Calculated properties

At the DFT-HSE06 level, hydrogen interstitial close to the amorphous La₂O₃/amorphous HfO₂ interface (2.6 Å from interface 1 in a-HfO₂, bonded to 1 O for q = +1 and to 1 Hf + 2 La for q = -1) (remark: one site in one model; a metastable level; the H stays a proton, with its electrons on the stack's own atoms; a charge may be bound only by the small cell; its depth differs with its charge; this method missed its lab check; includes rebonding) shows a vertical trap level ET − EV(a-La₂O₃) for charge -1 → 0 of -0.05 eV, a relaxation energy after the vertical transition from charge -1 to 0 of 1.59 eV and a mass-weighted distortion ΔQ (0/-1) of 15.7 amu^½ Å.
At the DFT-HSE06 level, hydrogen interstitial close to the amorphous La₂O₃/amorphous SiO₂ interface (d = 3.0 Å from interface 2 into a-La₂O₃, first shell: 1 La / 1 O (charge +1), 3 La (charge -1)) (remark: one site in one model; one charge is only metastable; the H stays a proton, with its electrons on the stack's own atoms; not converged with the cell's size; its depth differs with its charge; this method missed its lab check; includes rebonding) shows a vertical trap level ET − EV(a-La₂O₃) for charge 0 → +1 of 2.78 eV, a relaxation energy after the vertical transition from charge 0 to +1 of 2.02 eV and a mass-weighted distortion ΔQ (+1/0) of 19.4 amu^½ Å.